DFT results

Task: estimate the BLYP result for NbAlN [P4/nmm] (remark: doubtful: it includes the strain energy of another functional's geometry).
Answer: formation energy -0.64 eV per atom

Task: estimate the DFT-LDA result for gallium-I (uniaxial strain ε = +2% along [010]).
Answer: lowest optical phonon at the zone centre (negative if imaginary) 59.49 cm⁻¹

Q: What does DFT (PBEsol) give for Pt2CoNi [P2/m]?
A: The formation energy is -0.03 eV per atom.

Q: What does WC give for V2Ir3Cu3 [P-4m2] (at p = 5 GPa)?
A: The density of states within about 0.2 eV of the Fermi level is 0.926 states/eV per atom, the spin polarisation near the Fermi level is 28.74 % and the largest spin moment on one atom is 0.698 μB.

Q: What does DFT (r2SCAN) give for KLuCo2F8 [I422]?
A: The largest spin moment on one atom is 2.770 μB.

Q: What does GW (G0W0 from PBEsol) give for AlBN2 [P3m1] ((0001) in-plane biaxial strain of -1.5%)?
A: The theoretical band gap is 5.22 eV.

Experiment gives HfTiO4 (orthorhombic, Pbcn) a refractive index of 2.08 (film, at 550 nm, as deposited, XPS Hf:Ti 0.48:0.52).
Q: What does DFT (PBE) give for hafnium titanate [I41/amd]?
A: The lowest optical phonon at the zone centre (negative if imaginary) is 93.75 cm⁻¹, the mean electronic relative permittivity is 4.960, the long-wavelength refractive index (mean over directions) is 2.227 and the birefringence (extraordinary less ordinary index) is 0.193.

Task: estimate the PBE+D3(BJ) result for Mg10TlCd [C2] (remark: doubtful: it includes the strain energy of another functional's geometry).
Answer: formation energy -0.01 eV per atom

Q: What does hybrid DFT (HSE06) give for TiVO4 [I-4m2] (starting from the F222 structure)?
A: The largest spin moment on one atom is 0.893 μB.

Task: estimate the DFT (PBEsol) result for Ag3NbSe4 [P-43m].
Answer: lattice constant a 6.082 Å, density 5.406 g/cm³ and mean distance to the nearest neighbour 2.518 Å

Q: What does MACE-MPA-0 (machine-learned potential) give for Sc2GaN3 [Immm] (in the Sc2InN3 lattice)?
A: The bulk modulus is 117 GPa.

Task: estimate the SevenNet-l3i5 (machine-learned potential) result for Ni9Sn2Sb [I4/mmm] (-3% uniaxial strain along [100]).
Answer: volume 12.9 Å³ per atom